Zr2SSe2Te (space group P3m1) was studied in r2SCAN+D3(BJ), where its DOS near EF (about ±0.2 eV) equals 0.191 states/eV per atom.

Sc4Te3 (space group R-3m) was studied in r2SCAN+rVV10, where its DOS near EF (about ±0.2 eV) equals 0.700 states/eV per atom.

Within MS2, Ti6InSi (space group P-6m2) is found to have a DOS near EF (about ±0.2 eV) of 0.752 states/eV per atom.

LaCuP2 (space group I-4m2) (on the lattice of YCuP2) was studied in PBEsol+SOC, where its DOS near EF (about ±0.2 eV) equals 0.231 states/eV per atom.